First-principles data

Calculations on Cl at an interstitial site (Cl$_{i}$) in alpha-germanium monotelluride with HSE06 + a hydrogenic model with r²SCAN's band mass (remark: a lower state may be missing; the guest may have taken a host atom's site; spin-orbit coupling matters here, and is left out; this method missed its lab check) yield a transition level ε(-/0) measured from the VBM of 0.00 eV and a transition level ε(-/0) measured down from the CBM of 0.73 eV.
With hybrid DFT (HSE06), we obtain for Sb_ad on free-standing ML 2H-WSe$_2$ (remark: such values missed their lab check) a transition level ε(0/+) measured from the VBM of 0.16 eV, a transition level ε(0/+) measured down from the CBM of 1.92 eV, an ε(+1/0) vs. vacuum of -5.32 eV, a transition level ε(-/0) measured from the VBM of 2.29 eV, a transition level ε(-/0) measured down from the CBM of -0.21 eV and an ε(0/-1) vs. vacuum of -3.19 eV.
With G0W0@r²SCAN + r²SCAN relaxation energies, we obtain for a Cu atom occupying a Be lattice site (Cu$_{Be}$) in wurtzite beryllia in P6$_3$mc, no. 186 (remark: less sure for a partly filled d or f shell; a charge may not be stable; an unsure finite-size correction; the host's gap may be too narrow; not converged with the cell's size; not checked against measurements) a transition level ε(3-/-) measured from the VBM of 10.44 eV.
With r²SCAN+rVV10 + SOC, we obtain for F_ad on free-standing ML 2H-MoS$_2$ (remark: such values missed their lab check) a transition level ε(0/+) measured from the VBM of 0.56 eV, a transition level ε(0/+) measured down from the CBM of 1.17 eV, an ε(+1/0) vs. vacuum of -5.57 eV, a transition level ε(-/0) measured from the VBM of 1.14 eV, a transition level ε(-/0) measured down from the CBM of 0.59 eV and an ε(0/-1) vs. vacuum of -4.99 eV.
Calculations on interstitial H in hexagonal La2O3 in P-3m1 (in its lowest form at each charge) with DD-r²SCAN (remark: not checked against measurements) yield a transition level ε(-/+) measured from the VBM of 3.75 eV, a pressure coefficient of ε(+1/-1) − E$_V$ of -8 meV/GPa and a shift per unit pressure of the (+1/-1) trap depth measured from the conduction band edge, E$_C$ − E$_T$ of 11 meV/GPa.
Calculations on freestanding monolayer h-BN with Ni substituted at the N site with rev-vdW-DF2 (remark: such values missed their lab check) yield a transition level ε(0/+) measured from the VBM of 1.36 eV, an ε(+1/0) vs. vacuum of -4.61 eV, a transition level ε(-/0) measured from the VBM of 3.98 eV and an ε(0/-1) vs. vacuum of -1.99 eV.
Calculations on As at an interstitial site (As$_{i}$) in bixbyite indium(III) oxide with r²SCAN with HSE06 band edges + a hydrogenic model with r²SCAN's band mass (remark: a lower state may be missing; an unsure finite-size correction; the host's gap may be too narrow) yield a transition level ε(2+/3+) measured from the VBM of 2.38 eV and a transition level ε(2+/3+) measured down from the CBM of 0.23 eV.
With hybrid DFT (HSE06), we obtain for substitutional Ir on the Pt site in freestanding 1T-PtS$_2$ monolayer (remark: such values missed their lab check) a transition level ε(0/+) measured from the VBM of -0.07 eV, a transition level ε(0/+) measured down from the CBM of 2.76 eV, an ε(+1/0) vs. vacuum of -7.09 eV, a transition level ε(-/0) measured from the VBM of 1.07 eV, a transition level ε(-/0) measured down from the CBM of 1.62 eV and an ε(0/-1) vs. vacuum of -5.95 eV.
Calculations on Ni adatom on a freestanding GaS monolayer with dielectric-dependent range-separated hybrid r²SCAN (remark: the same atoms are lower as another defect; such values missed their lab check) yield a transition level ε(-/0) measured from the VBM of 3.69 eV, a transition level ε(-/0) measured down from the CBM of 0.60 eV and an ε(0/-1) vs. vacuum of -3.65 eV.
Calculations on B at an interstitial site (B$_{i}$) in B3 aluminum antimonide with hybrid DFT (HSE06) (remark: a lower state may be missing; the guest may have taken a host atom's site; spin-orbit coupling matters here, and is left out; this method missed its lab check) yield a transition level ε(-/+) measured from the VBM of 0.92 eV and a transition level ε(-/+) measured down from the CBM of 0.84 eV.
With G0W0@r²SCAN + r²SCAN relaxation energies, we obtain for a vanadium atom occupying a Si lattice site in α-quartz silicon dioxide in P3$_2$21, no. 154 (remark: less sure for a partly filled d or f shell; the host's gap may be too narrow; not converged with the cell's size; not checked against measurements) a transition level ε(0/+) measured from the VBM of 4.05 eV.
With DD-RSH-CAM + a hydrogenic model with r²SCAN's band mass, we obtain for a La atom occupying a Zn lattice site (La$_{Zn}$) in zinc-blende ZnSe in F$\bar{4}$3m, no. 216 (remark: less sure for a partly filled d or f shell; this method missed its lab check) a transition level ε(0/+) measured from the VBM of 3.06 eV and a transition level ε(0/+) measured down from the CBM of 0.02 eV.